Calculated properties

When WNiP (P-62m) is calculated with r²SCAN (remark: doubtful: the average over energy may be far from the value at the Fermi level itself, and can even change the other way), the near-Fermi-level density of states (DOS, window half-width ≈ 0.2 eV) is 0.671 states/eV per atom.

When W2TiMoSi4 (Pm) is calculated with HSE06, the near-Fermi-level density of states (DOS, window half-width ≈ 0.2 eV) is 0.329 states/eV per atom.

When vanadium tetraphosphide (VP4) (C2/c) is calculated with GGA-PBEsol, the near-Fermi-level density of states (DOS, window half-width ≈ 0.2 eV) is 0.447 states/eV per atom.

We ran LDA on hcp titanium (+1% [11-20] uniaxial strain, lateral dimensions fixed) and found that its near-Fermi-level density of states (DOS, window half-width ≈ 0.2 eV) is 1.234 states/eV per atom, its mean Fermi speed is 2.536 10⁵ m/s, its E_strained − E_unstrained is 0.982 meV per atom and its uniaxial stress (+ tensile, − compressive) is 1.656 GPa.